First-principles data

| Compound | System | Method | Remark | Result |
|---|---|---|---|---|
| C–Co pair (neutral atoms, isolated) | different orbitals for different spins, lowest state found | scalar-relativistic r²SCAN | - | number of unpaired electrons (nα − nβ) at r = 1.4 Å 1 |
| an isolated pair of neutral Fe and Ir atoms | lowest electronic state found, spin-unrestricted | scalar-relativistic PBE0 | unlike r2SCAN's | number of unpaired electrons (nα − nβ) at r = 1.5 Å 1 |
| O–Mn pair (neutral atoms, isolated) | different orbitals for different spins, lowest state found | scalar-relativistic r²SCAN | - | number of unpaired electrons (nα − nβ) at r = 0.4 Å 3; number of unpaired electrons (nα − nβ) at r = 0.45 Å 1; number of unpaired electrons (nα − nβ) at r = 0.5 Å 1; number of unpaired electrons (nα − nβ) at r = 0.6 Å 1; number of unpaired electrons (nα − nβ) at r = 0.7 Å 1; number of unpaired electrons (nα − nβ) at r = 0.8 Å 1 |
| Zn–Sn pair (neutral atoms, isolated) | different orbitals for different spins, lowest state found | scalar-relativistic r²SCAN | - | number of unpaired electrons (nα − nβ) at r = 0.8 Å 0.00; number of unpaired electrons (nα − nβ) at r = 0.9 Å 0.00; number of unpaired electrons (nα − nβ) at r = 1 Å 2; number of unpaired electrons (nα − nβ) at r = 1.1 Å 2; number of unpaired electrons (nα − nβ) at r = 1.2 Å 2; number of unpaired electrons (nα − nβ) at r = 1.3 Å 2 |
| Ni–Re pair (neutral atoms, isolated) | different orbitals for different spins, lowest state found | scalar-relativistic MP2 | unlike r2SCAN's | number of unpaired electrons (nα − nβ) at r = 1.4 Å 3; number of unpaired electrons (nα − nβ) at r = 1.5 Å 3; number of unpaired electrons (nα − nβ) at r = 1.6 Å 3 |
| Zn–Re pair (neutral atoms, isolated) | different orbitals for different spins, lowest state found | scalar-relativistic Hartree-Fock | unlike r2SCAN's | number of unpaired electrons (nα − nβ) at r = 1.6 Å 5; number of unpaired electrons (nα − nβ) at r = 1.8 Å 5; number of unpaired electrons (nα − nβ) at r = 2.2 Å 7; number of unpaired electrons (nα − nβ) at r = 2.4 Å 7 |
| He–La pair (neutral atoms, isolated) | different orbitals for different spins, lowest state found | scalar-relativistic PBE0 | unlike r2SCAN's | number of unpaired electrons (nα − nβ) at r = 0.1 Å 3; number of unpaired electrons (nα − nβ) at r = 0.15 Å 1; number of unpaired electrons (nα − nβ) at r = 0.5 Å 1; number of unpaired electrons (nα − nβ) at r = 2.4 Å 1; number of unpaired electrons (nα − nβ) at r = 2.6 Å 1; number of unpaired electrons (nα − nβ) at r = 2.8 Å 1 |
| an isolated pair of neutral N and Co atoms | lowest electronic state found, spin-unrestricted | scalar-relativistic r²SCAN | - | number of unpaired electrons (nα − nβ) at r = 1 Å 2; number of unpaired electrons (nα − nβ) at r = 1.1 Å 2; number of unpaired electrons (nα − nβ) at r = 1.2 Å 2; number of unpaired electrons (nα − nβ) at r = 1.3 Å 2; number of unpaired electrons (nα − nβ) at r = 1.4 Å 4 |
| Hg–Bi pair (neutral atoms, isolated) | different orbitals for different spins, lowest state found | scalar-relativistic r²SCAN | - | number of unpaired electrons (nα − nβ) at r = 1.6 Å 1; number of unpaired electrons (nα − nβ) at r = 1.8 Å 1; number of unpaired electrons (nα − nβ) at r = 2 Å 1; number of unpaired electrons (nα − nβ) at r = 2.2 Å 1; number of unpaired electrons (nα − nβ) at r = 2.4 Å 3; number of unpaired electrons (nα − nβ) at r = 2.6 Å 3 |
| an isolated pair of neutral Ti and Sr atoms | lowest electronic state found, spin-unrestricted | scalar-relativistic MP2 | less sure, as one determinant describes the pair poorly; unlike r2SCAN's | number of unpaired electrons (nα − nβ) at r = 2.4 Å 2 |
| Na–Pd pair (neutral atoms, isolated) | different orbitals for different spins, lowest state found | scalar-relativistic CCSD(T) | unlike r2SCAN's | number of unpaired electrons (nα − nβ) at r = 0.6 Å 3 |
| an isolated pair of neutral Co and Cu atoms | lowest electronic state found, spin-unrestricted | scalar-relativistic ωB97M-V | unlike r2SCAN's | number of unpaired electrons (nα − nβ) at r = 0.5 Å 0.00; number of unpaired electrons (nα − nβ) at r = 1.3 Å 0.00 |
| Mg–Ag pair (neutral atoms, isolated) | different orbitals for different spins, lowest state found | scalar-relativistic r²SCAN | - | number of unpaired electrons (nα − nβ) at r = 2.2 Å 1; number of unpaired electrons (nα − nβ) at r = 2.4 Å 1 |
| an isolated pair of neutral V and I atoms | lowest electronic state found, spin-unrestricted | scalar-relativistic r²SCAN | - | number of unpaired electrons (nα − nβ) at r = 0.4 Å 2; number of unpaired electrons (nα − nβ) at r = 0.45 Å 2; number of unpaired electrons (nα − nβ) at r = 0.5 Å 2; number of unpaired electrons (nα − nβ) at r = 0.6 Å 2; number of unpaired electrons (nα − nβ) at r = 0.7 Å 2; number of unpaired electrons (nα − nβ) at r = 0.8 Å 2 |
| Ge–Pt pair (neutral atoms, isolated) | different orbitals for different spins, lowest state found | scalar-relativistic r²SCAN | - | number of unpaired electrons (nα − nβ) at r = 1.4 Å 0.00; number of unpaired electrons (nα − nβ) at r = 1.5 Å 0.00; number of unpaired electrons (nα − nβ) at r = 1.6 Å 0.00; number of unpaired electrons (nα − nβ) at r = 1.8 Å 0.00; number of unpaired electrons (nα − nβ) at r = 2 Å 0.00 |
| Ar–Sr pair (neutral atoms, isolated) | different orbitals for different spins, lowest state found | scalar-relativistic CCSD(T) | less sure, as one determinant describes the pair poorly; unlike r2SCAN's | number of unpaired electrons (nα − nβ) at r = 1.1 Å 2 |